First-principles data

With r2SCAN+rVV10//rev-vdW-DF2, we obtain for SiBrCl3 adsorbed on C54-TiSi2(111) with Si termination (remark: the same calculation in rev-vdW-DF2 missed its lab check) an Ead (negative = bound) of -0.42 eV and a ΔE_form (ref. HCl(g), SiH4(g), HBr(g), H2(g)) of -3.69 eV. With vdW-DF2, we obtain for pyridine adsorbate on a bare Mo(110) slab (non-dissociative adsorption, θ = 0.89 nm⁻²) (remark: the same calculation in r2SCAN+rVV10 missed its lab check) an energy of adsorption, negative when adsorption is favorable of -1.20 eV. With r2SCAN+rVV10, we obtain for AlMe2(OiPr) adsorbed on α-cristobalite SiO2(101) with 2.4 OSiMe3 and 2.4 OH per nm² (non-dissociative adsorption, θ = 0.61 nm⁻²) (remark: not checked against measurements; distant slab atoms move, so it may depend on the cell's size; one of several forms of this termination; counts from the monomer, though the vapour can be largely dimers) an energy of adsorption, negative when adsorption is favorable of -1.14 eV. With RPBE-D3//r2SCAN+rVV10, we obtain for HfCl4 adsorbed on the clean, buckled-dimer Si(100)-p(2×2) surface (non-dissociative adsorption, θ = 0.85 nm⁻²) (remark: the same calculation in r2SCAN+rVV10 missed its lab check; at best metastable, as a reacted form is lower in r2SCAN+rVV10) an energy of adsorption, negative when adsorption is favorable of -1.10 eV. With rev-vdW-DF2//r2SCAN+rVV10, we obtain for Co(CO)3(NO) adsorbed on hydroxylated monoclinic HfO2(-111), with 2.3 terminal OH and 2.3 bridging OH per nm² (coverage 0.76 per nm², intact) (remark: not checked against measurements; a bond of the surface opens) an energy of adsorption, negative when adsorption is favorable of -0.60 eV. Calculations on H2O on hydroxylated anatase TiO2(001) with 4.7 terminal OH per nm² (non-dissociative adsorption, θ = 0.78 nm⁻²) with r2SCAN+rVV10 (remark: not checked against measurements; the real surface's reconstruction is left out) yield an energy of adsorption, negative when adsorption is favorable of -0.71 eV. With rev-vdW-DF2, we obtain for BuOH adsorbed on Ru(0001), with a full layer of H in fcc hollows (non-dissociative adsorption, θ = 0.99 nm⁻²) (remark: not checked against measurements) an energy of adsorption, negative when adsorption is favorable of -0.47 eV. Calculations on CH3CH2I adsorbed on Rh(111) with RPBE//rev-vdW-DF2 (remark: the same calculation in rev-vdW-DF2 missed its lab check) yield an Ead (negative = bound) of -0.32 eV and a formation energy relative to CH4(g), HI(g) and H2(g) of 1.15 eV. Calculations on AlMe2Cl adsorbed on hydroxylated monoclinic ZrO2(-111), with 2.3 terminal OH, 2.3 bridging OH and 2.3 H2O per nm² (non-dissociative adsorption, θ = 0.75 nm⁻²) with rev-vdW-DF2//r2SCAN+rVV10 (remark: not checked against measurements; counts from the monomer, though the vapour can be largely dimers; a bond of the surface opens) yield an energy of adsorption, negative when adsorption is favorable of -1.94 eV. With rev-vdW-DF2, we obtain for Ru(CO)4 adsorbed on Ru/Si-terminated CsCl-type RuSi(110) precovered with 10.3 H per nm² (0.97 nm² cell) (remark: this method missed its lab check on clean surfaces; the layer rearranges into a higher form than its reference, and a lower one may exist; it may split as it lands) an Ead (negative = bound) of -2.98 eV and an adsorption energy penalty vs. the clean surface (positive = weaker binding) of 0.36 eV. With RPBE//rev-vdW-DF2, we obtain for SiH3Cl/t-WSi2(112) (Si-terminated) (remark: the same calculation in rev-vdW-DF2 missed its lab check) an Ead (negative = bound) of 0.14 eV and a formation energy relative to SiH4(g), HCl(g) and H2(g) of -0.54 eV. With rev-vdW-DF2, we obtain for adsorbed methanol on the bare (111) surface of palladium (non-dissociative adsorption, θ = 0.95 nm⁻²) (remark: the same calculation in r2SCAN+rVV10 missed its lab check) an energy of adsorption, negative when adsorption is favorable of -0.54 eV.